Calculated properties

Na2PmPuTe4 [P2/m] by r²SCAN+rVV10 → electron effective mass 9.90 electron masses
La4SiO8 [Pnma] by DFT-r2SCAN → electron effective mass 5.30 electron masses